First-principles data

compound & symmetry & method & E$_{form}$ [eV per atom] \\
\hline
Ca$_2$S$_6$Tl$_2$U & C2/m, no. 12 & r2SCAN+rVV10 & -1.50 \\
Ba$_{16}$N$_{19}$Nb$_5$ & P$\bar{1}$, no. 2 & r2SCAN meta-GGA & -1.12 \\
As$_2$MnRuSr & I$\bar{4}$m2, no. 119 & r2SCAN meta-GGA & -0.74 \\
Ag$_5$Cl$_{12}$Sc$_2$ & C2/m, no. 12 & r2SCAN+rVV10 & -1.41 \\
CsH$_5$N$_2$ & Pnma, no. 62 & r2SCAN meta-GGA & -0.39 \\
Ba8As3PCl4 & R-3m & r2SCAN+rVV10 & -2.02 \\
Pd$_2$YZn & P6$_3$/mmc, no. 194 & r2SCAN meta-GGA & -0.82 \\
CaMgO$_6$Te$_2$ & C2/c, no. 15 & r2SCAN meta-GGA & -1.93 \\
LiNi$_4$Pa & F$\bar{4}$3m, no. 216 & r2SCAN meta-GGA & -0.34 \\
Rb$_2$LiTaTe$_4$ (rubidium lithium tantalum telluride) & Fddd, no. 70 & r2SCAN+rVV10 & -0.90 \\
InNi$_2$Tb$_2$ & P4/mbm, no. 127 & r2SCAN meta-GGA & -0.53 \\
Ca2CoNpO6 & P21/c & r2SCAN+U & -2.96 \\
La$_4$Pd$_5$Pt$_2$ & P2/m, no. 10 & r2SCAN meta-GGA & -0.97 \\
Al$_4$Cu$_3$NiY$_2$ & P$\bar{4}$m2, no. 115 & r2SCAN meta-GGA & -0.48 \\
YInSi & Cmcm & r2SCAN meta-GGA & -0.58 \\
V4C2SbS & P-6m2 & r2SCAN meta-GGA & -0.61 \\